Computed values

We ran optB86b-vdW on a neutral Ni-on-Si antisite (site 7 of 8) in Ni1 Pt1 Si8 Ti6 [No. 6] (32-atom cell) and found that its electronic density of states near the Fermi level (within about 0.4 eV) is 0.626 states/eV per atom.
We ran PBEsol+D3 on In4 S2 Se3 Te1 [No. 6] (remark: doubtful: the gap is so narrow that the bands may be crossed or inverted) and found that its calculated direct gap E_g,dir is 0.299 eV.
We ran DFT-PBEsol on As substituting for N in Hf6InN [R-3] (1 in 4) and found that its substitutional energy is 3.8 eV.
We ran MACE-MPA-0 (machine-learned potential) on the (110) surface of Co5CuGa4 [P4/mmm] (8.0 Å film) and found that its surface energy σ is 1.5 J m⁻².
When a neutral Mn vacancy in Al1 Fe2 Mn1 [No. 216] (32-atom cell, from the pure elements) is calculated with r2SCAN+rVV10, the formation energy is 1.2 eV.
We ran DFT (LDA) on Cd1 Hg2 Se5 Zn2(010) [No. 44] (8.3 Å film) and found that its surface energy σ is 0.4 J m⁻².
When Te-site As (next to 1 Pt and 2 Sn) in Pt1 S2 Sn1 Te2 [No. 6] (1 in 8) is calculated with HSE06+D3(BJ), the calculated HOMO-LUMO energy gap ΔE_HL is 0.000 eV.
When a sheet of TiSnS3Se is calculated with DFT-PBEsol (remark: doubtful), the workfunction is 6.0 eV.
We ran DFT (LDA) on Be2 Cd1 S1 Se4 Zn2 [No. 44] and found that its calculated bandgap energy is 1.7 eV.
When Si substituting for Ga (site 2 of 3) in La2CuGa4Al3 [C222] (1 in 12) is calculated with SG4, the electronic density of states near the Fermi level (within about 0.4 eV) is 0.336 states/eV per atom.
When Al-site As (next to 2 Al and 10 Pt) in Al3 Pt5 [No. 55] (1 in 12) is calculated with DFT-r2SCAN, the electronic density of states near the Fermi level (within about 0.4 eV) is 0.313 states/eV per atom.
We ran DFT-r2SCAN on a neutral Ge vacancy (site 1 of 5) in Al1 Ge7 Zr4 [No. 5] (48-atom cell) and found that its average outward displacement of the defect's nearest neighbors is 0.016 angstrom and its maximum host-atom displacement is 0.193 angstrom.
We ran DFT-PBEsol on Zn-site Ag in Ga5 Zn3 [No. 166] (1 in 12) (remark: doubtful) and found that its electronic density of states near the Fermi level (within about 0.4 eV) is 0.361 states/eV per atom.
When Sn-site Ge in pyrochlore gadolinium stannate (1 in 8) is calculated with DFT-PBEsol, the lattice parameter along the a axis is 10.40 angstrom, the doped-site bond distance d_avg, averaged over the 6 nearest neighbours is 1.929 angstrom and the relative variation of the volume per atom is -1.613 %.
We ran DFT-HSE06 on a neutral Ni vacancy (site 1 of 4) in Mo1 Ni9 Ti2 [No. 123] (48-atom cell) and found that its electronic density of states near the Fermi level (within about 0.4 eV) is 0.583 states/eV per atom.
When a (10-10) film of Sc1 Zr8 (about 7 Å thick ({11-20} on the underlying hexagonal axes)) is calculated with DFT-HSE06, the calculated bandgap energy is 0.0 eV.
When Co1 Fe6(101) [No. 139] (8.3 Å film) is calculated with DFT-PBEsol (remark: doubtful), the electronic density of states near the Fermi level (within about 0.2 eV) is 1.058 states/eV per atom and the spin polarisation near the Fermi level is -31.90 %.
We ran DFT-PBEsol on PtSbAs [P21/c] and found that its atomic volume is 21 Å^3/atom.
We ran DFT-HSE06 on Si1 Ta3(110) [No. 82] (14.4 Å film) and found that its workfunction is 3.8 eV.
We ran r2SCAN+D3(BJ) on a neutral Al-on-B antisite (next to 1 P) in Al3B2P3As2 [R3m] (70-atom cell) and found that its calculated maximum gap around the Fermi energy is 0.862 eV and its calculated HOMO-LUMO energy gap ΔE_HL is 0.862 eV.
We ran DFT-r2SCAN on a (110) film of Au1 Fe2 Pt1 (about 8 Å thick, with Li for the outermost Au) and found that its workfunction is 4.1 eV.
We ran N12-SX on Cd7 Mg1 Se6 Te2 [No. 5] and found that its calculated maximum gap around the Fermi energy is 1.587 eV and its calculated HOMO-LUMO energy gap ΔE_HL is 1.587 eV.
When CdIn2SnP4 [I-42m] is calculated with DFT-PBEsol, the atomic volume is 25 Å^3/atom.
We ran OFR2 on a neutral P interstitial in La2 P4 Pt3 Ru1 [No. 115] (30-atom cell, from the pure elements) (remark: doubtful: it includes the strain energy of another functional's geometry) and found that its formation energy is 1.4 eV.
We ran DFT-HSE06 on Ga-site Cd (3-fold site) in As1 B5 Ga2 N6 [No. 8] (1 in 6) and found that its calculated maximum gap around the Fermi energy is 0.508 eV.
When Ag1 Cl4 Co1 Cs2 I2 [No. 12] is calculated with DFT-HSE06, the calculated bandgap energy is 1.9 eV.
We ran r2SCAN+SOC on a neutral Mo vacancy in C1 Mo1 N1 Nb1 [No. 187] (32-atom cell) and found that its electronic density of states near the Fermi level (within about 0.4 eV) is 0.405 states/eV per atom.
When tantalum(IV) chloride (TaCl4) [No. 12] is calculated with r2SCAN+D3(BJ), the calculated maximum gap around the Fermi energy is 1.402 eV and the calculated HOMO-LUMO energy gap ΔE_HL is 1.402 eV.
We ran DD-RSH-CAM on Ag1 Ba2 Cu1 F2 Te2 [No. 115] and found that its calculated maximum gap around the Fermi energy is 3.122 eV and its calculated HOMO-LUMO energy gap ΔE_HL is 3.122 eV.
We ran r2SCAN+rVV10 on Al substituting for Ga in FeCo5Ga2 [I4/mmm] (1 in 8) and found that its electronic density of states near the Fermi level (within about 0.4 eV) is 0.597 states/eV per atom, its spin polarisation near the Fermi level is -47.22 %, its total spin moment m_s of the cell is 43.6 Bohr magnetons and its largest single-site spin moment (m_max) is 3.072 Bohr magnetons.
We ran DFT-r2SCAN on Ba1 Cr1 S2(100) [No. 129] (6.8 Å film) and found that its net spin moment is 1.0 μ_B/atom.
When Hg2 Se1 Te3 Zn2(11-20) [No. 156] (6.6 Å film) is calculated with HSEsol, the valence band maximum below the vacuum level is 5.9 eV.